First-principles data

1. tetragonal Sc₃InN₄ (P4/mmm), point defect Cd_In, 1 out of 4: PBE calculated highest occupied to lowest unoccupied eigenvalue gap 0.000 eV
2. monoclinic Ge₃Si₅ (Pm), point defect As_Si (site 1 of 5), As doping level: 20%: PBE calculated highest occupied to lowest unoccupied eigenvalue gap 0.000 eV
3. YScGaN3 (P3m1), neutral N vacancy (next to 3 Ga and 3 Y), under -3% of biaxial strain in the (0001) plane, 24-atom cell: WC calculated highest occupied to lowest unoccupied eigenvalue gap 0.000 eV
4. rhombohedral Ge₂Si₃ (R3̄m), point defect Hᵢ⁰, calculated in a cell of 30 atoms: rSCAN calculated highest occupied to lowest unoccupied eigenvalue gap 0.000 eV